## HfPtSn intermetallic (space group F-43m)
r2SCAN meta-GGA results
density: 12.80 g/cm3
energy relative to competing phases: -231 meV/atom
cohesive energy Ec: 6.19 eV/atom